First-principles data

TASK on r2SCAN+rVV10 geometries run on F-doped 2H-MoS2 (P63/mmc) with 2.08% of S sites substituted (7.7×10²⁰ cm⁻³), bulk layered crystal, periodic array of neutral dopants, at the undoped r2SCAN+rVV10 lattice, site symmetry m, no spin-orbit coupling (remark: not checked against measurements; another form is close in energy, and other methods may prefer it) finished: share of the conduction band edge on F = 0.5 %, spin splitting of the conduction band edge (minority minus majority) = -0.011 eV